DFT results

According to GGA-PBEsol, cubic potassium hexabromoplatinate (-1.5% isotropic strain within the (001) plane) has a strain energy per atom of 1.330 meV/atom and a direction-averaged in-plane stress σ$_{ip}$ (positive for tension) of -0.504 GPa.